Computed values

MgHfTi₂C (#123), neutral hafnium vacancy defect, 30-atom cell by LDA => density of states N(E) averaged over approximately EF ± 0.4 eV 0.783 states/eV per atom
ZrAu₂(110) slab (#139), 12.5 Å film by optB86b-vdW (remark: doubtful: it includes the strain energy of another functional's geometry) => E_surf 1.42 J m⁻²
Cu3Sn2Bi (P63/mmc), (10-10) surface, 7.3 Å film by HSE06 (remark: doubtful: it includes the strain energy of another functional's geometry) => E_surf 0.57 J m⁻²
FeSeS (P213), (001) surface, 8.3 Å film by LDA (remark: doubtful: it includes the strain energy of another functional's geometry) => E_surf 1.41 J m⁻²
Ta2PtAl3 (R-3m), neutral Pt-on-Ta antisite, 24-atom cell, from the pure elements by AM05 (remark: doubtful: it includes the strain energy of another functional's geometry) => formation enthalpy 0.63 eV
In₃Al₂N₄As (#8) by PBEsol => density of states N(E) averaged over approximately EF ± 0.4 eV 0.073 states/eV per atom
HgRhF₆ (#148), antimony incorporated on the mercury sublattice, 1 in 4 by r²SCAN (remark: doubtful) => substitution energy -3.04 eV
Ca₂LaCu₄Ga₂ (#12) by PET-OMat-S (machine-learned potential) => minimum optical phonon frequency ω_min at the Γ point (imaginary modes negative) 54.75 cm-1
HfTa₂NbC₄(112̄0) slab (#160), 6.3 Å film by HSE06 (remark: doubtful: it includes the strain energy of another functional's geometry) => E_surf 3.63 J m⁻²
Pt₂Ag(100) slab (#11), 8.1 Å film by PBEsol => density of states N(E) averaged over approximately EF ± 0.2 eV 1.202 states/eV per atom
FeCo₆Ni₅(001) slab (#71), 5.2 Å film by PBEsol+DMFT => highest long-lived on-site d-electron moment in the paramagnetic (PM) phase 2.124 μB, maximum short-time (τ = 0) d-shell moment 2.521 μB
MgScZrIr(110) slab (#216), 9.4 Å film by PBEsol => calculated VBM–CBM gap 0.00 eV
TiRu₃Al₂(010) slab (#65), 19.0 Å film by r2SCAN+rVV10 => work function Φ 4.80 eV
SrTeO₃ (#14), sulfur incorporated on the oxygen sublattice (site 3 of 3), 1 in 24 by r2SCAN+rVV10 => substitution energy 2.43 eV
ScFe2SnO6 (R3), Bi substituting for Sn, 1 in 4 by r²SCAN => a-axis lattice constant 5.280 angstrom, cell length c 14.00 angstrom, average of the 6 shortest interatomic distances from the doping site 2.310 angstrom, lattice volume change on a per-atom basis 1.104 %
Y3CoTe (P21/m) by PBEsol => shortest nearest-neighbor distance 2.354 angstrom
Ca4PbTe5 (I4/mmm), (100) surface, 4.5 Å film by r²SCAN => ionisation energy 5.11 eV
ZrAu4 (I4/mmm) by r²SCAN (remark: doubtful: a reported test of magnetic order or of stability may not show what is said of it) => density of states N(E) averaged over approximately EF ± 0.4 eV 0.472 states/eV per atom
ZnCdSn2As4 (P1) by MACE-MPA-0 (machine-learned potential) => GH 19.00 GPa, Young's modulus (Voigt–Reuss–Hill average) 51.00 GPa, maximum zone-centre phonon frequency ω_max of the modelled cell 220.1 cm-1, Hill-averaged Poisson ratio 0.342, longitudinal wave velocity of the polycrystalline aggregate 3.848 km s⁻¹, polycrystalline shear wave velocity 1.885 km s⁻¹
Ti₄TaRu₃Al₂ (#99) by PBEsol => elastic constant C33 167.8 GPa, elastic constant C44 76.25 GPa, Hill-averaged Poisson ratio 0.324, longitudinal wave velocity of the polycrystalline aggregate 5.659 km s⁻¹, polycrystalline shear wave velocity 2.888 km s⁻¹, Debye temperature derived from elastic moduli 390.0 K
GeCu₂O₄ (#15), chromium incorporated on the germanium sublattice, 1 in 4 by LDA+U => total spin moment per cell 1.998 μB, highest spin moment of any atom 1.859 μB
Sn₂TaSe₆ (#148) by HSE06+D3(BJ) => calculated VBM–CBM gap 0.00 eV
FeCo₅ (#189), manganese incorporated on the iron sublattice, 1 in 6 by r²SCAN => substitution energy 0.18 eV
ZnO(001) slab (#62), 5.2 Å film by r2SCAN+D3(BJ) => E_surf 0.70 J m⁻²
LaScGa₆ (#123), neutral scandium vacancy defect, 32-atom cell by r²SCAN => density of states N(E) averaged over approximately EF ± 0.4 eV 0.440 states/eV per atom
Mg4Zn4S7Se (Pm), neutral Zn vacancy (site 3 of 4), 32-atom cell, from the pure elements by r2SCAN+D4 => formation enthalpy 4.65 eV
Ba2Ag2AsSb (P-6m2), (11-20) surface, 7.0 Å film by HISS => ionisation energy 4.07 eV
Mg₃MoO₆ (#148), neutral magnesium self-interstitial, 40-atom cell, from the pure elements by LDA (remark: doubtful: it includes the strain energy of another functional's geometry) => formation enthalpy -0.81 eV
LaCoC (#131) by rMGGAC => density of states N(E) averaged over approximately EF ± 0.4 eV 0.677 states/eV per atom
Cu₄Rh₂Al₉ (#146) by r²SCAN => density of states N(E) averaged over approximately EF ± 0.4 eV 0.213 states/eV per atom, ΔE_mix vs. P3̄m1 Cu₂Al₃ and P3̄m1 Rh₂Al₃ -92.29 meV atom⁻¹
ScZn2 (P-62m), Mg substituting for Sc, 1 in 9 by r²SCAN => substitution energy 0.94 eV
Au6Ag (P4/mmm), Zn substituting for Ag, 1 in 4 by AM05 => density of states N(E) averaged over approximately EF ± 0.4 eV 0.258 states/eV per atom